Relaxed structures from a DFT study of the reaction SiH3N(CH3)2* → SiH2N(CH3)2* + H* on Si-terminated NbSi2(10-12) precovered with 5.2 I per nm²

They can include metastable forms and reference structures, such as a clean host or a free molecule. Learned potentials proposed many of the starting structures, and made any amorphous part.

A slab (I8Nb27Si60), relaxed in rev-vdW-DF2 with the first 45 atoms held:
95
Lattice="14.3393 0 0 -4.658 10.7008 0 0 0 27.5" pbc="T T F"
Si 10.837 1.617 6
Si 6.56 2.243 6.037
Si -0.275 5.184 6
Si 9.787 5.81 6.037
Si 2.952 8.751 6
Si -1.325 9.377 6.037
Si 13.782 0.504 6.487
Si 2.67 4.071 6.487
Si 5.897 7.638 6.487
Nb 8.364 0.541 6.881
Si 4.105 1.081 6.863
Nb 11.592 4.108 6.881
Si 7.332 4.648 6.863
Nb 0.479 7.674 6.881
Si 10.559 8.215 6.863
Nb 0.284 2.986 7.313
Nb 3.511 6.553 7.313
Nb 6.738 10.12 7.313
Nb 1.702 0.082 7.744
Nb 4.929 3.648 7.744
Nb 8.156 7.215 7.744
Si 9.119 3.031 7.763
Si -1.993 6.598 7.763
Si 1.234 10.165 7.763
Si 12.238 1.901 8.138
Si 1.126 5.468 8.138
Si 4.353 9.035 8.138
Si 6.803 2.023 8.588
Si 2.526 2.649 8.626
Si 10.03 5.59 8.588
Si 5.753 6.216 8.626
Si -1.082 9.157 8.588
Si 8.981 9.783 8.626
Si 9.748 0.911 9.076
Si -1.364 4.478 9.076
Si 1.863 8.045 9.076
Nb 4.331 0.947 9.47
Si 0.071 1.487 9.451
Nb 7.558 4.514 9.47
Si 3.298 5.054 9.451
Nb 10.785 8.081 9.47
Si 6.525 8.621 9.451
Nb 10.589 3.393 9.901
Nb -0.523 6.96 9.901
Nb 2.704 10.526 9.901
Nb 12.007 0.504 10.286
Si 5.098 3.434 10.329
Nb 0.903 4.066 10.284
Si 8.323 6.995 10.335
Nb 4.128 7.635 10.287
Si -2.794 10.567 10.332
Si 8.216 2.304 10.7
Si 11.447 5.861 10.704
Si 0.342 9.43 10.708
Si 12.84 3.078 11.155
Si 1.726 6.637 11.155
Si 9.141 9.544 11.244
Si 4.947 10.204 11.153
Si 2.691 2.417 11.254
Si 5.91 5.973 11.263
Si 5.737 1.312 11.75
Si 8.937 4.857 11.755
Si -2.155 8.437 11.762
Nb 0.271 1.397 12.002
Nb 3.504 4.954 11.997
Nb 6.727 8.52 12.003
Si 10.448 1.852 12.137
Si -0.64 5.428 12.187
Si 2.599 8.996 12.189
Nb 3.356 0.206 12.441
Nb 6.606 3.751 12.43
Nb 9.808 7.334 12.456
Nb 8.018 0.855 12.846
Nb 11.214 4.386 12.806
Nb 0.123 7.952 12.847
Si 12.265 0.381 12.903
Si 1.145 3.917 12.913
Si 4.398 7.482 12.913
Si 4.228 2.765 13.125
Si 7.462 6.314 13.115
Si -3.664 9.897 13.106
Si -2.2 6.67 13.546
Si 1.035 10.257 13.519
Si 9.05 3.174 13.627
Si 2.136 6.465 13.739
Si 5.364 10.079 13.742
Si -1.223 2.85 13.763
I 3.138 1.521 15.113
I 9.62 8.693 15.115
I 6.659 4.976 15.169
I 6.924 0.485 15.559
I -0.917 7.603 15.573
I -0.825 2.26 16.203
I 2.63 5.825 16.152
I 5.776 9.387 16.156
